Computed values

According to HSE06, BeZnSi2P4 (space group I-4) has a formation enthalpy of -0.41 eV per atom.

According to r2SCAN, Zr6Al2P (space group P-62m) has a formation enthalpy of -0.68 eV per atom.

According to PBEsol, TiW5Si4 (space group P4/mmm) has a formation enthalpy of -0.01 eV per atom.

According to LDA, MgZnZrTiN4 (space group P2/m) has a formation enthalpy of -1.66 eV per atom.

According to HSE06, Pt3IrSi2 (space group Cm) (remark: doubtful: it includes the strain energy of another functional's geometry) has a formation enthalpy of -0.88 eV per atom.

At the MACE-MPA-0 (machine-learned potential) level, SrNi2Cd (space group R-3m) shows a formation enthalpy of -0.06 eV per atom.

According to AM05, Ba2Al4Si3As (space group P-4m2) has a formation enthalpy of -0.36 eV per atom.

According to HSE06, Mg3Ir2Ag (space group P4/mmm) has a formation enthalpy of -0.35 eV per atom.

At the rVV10 level, HfZr2S4Se2 (space group P-3m1) shows a formation enthalpy of -1.57 eV per atom.

According to r2SCAN, Zr3Mg2 (space group R-3m) has a formation enthalpy of 0.12 eV per atom.

At the BEEF-vdW level, MgZnSeTe (space group R3m) shows a formation enthalpy of -0.85 eV per atom.

According to r2SCAN, InSnCu4 (space group F-43m) has a formation enthalpy of 0.04 eV per atom.

At the PET-MAD-S 1.6 (machine-learned potential) level, PdSnSb2 (space group Cmmm) shows a formation enthalpy of -0.11 eV per atom.

At the PET-MAD-S 1.6 (machine-learned potential) level, LaSiAl3 (space group I4mm) shows a formation enthalpy of -0.44 eV per atom.

At the HSE06 level, Mg3Rh2CuIn3 (space group P-62m) shows a formation enthalpy of -0.39 eV per atom.

According to r2SCAN+D4, In5P2As2Sb (space group Imm2) (remark: doubtful: it includes the strain energy of another functional's geometry) has a formation enthalpy of -0.32 eV per atom.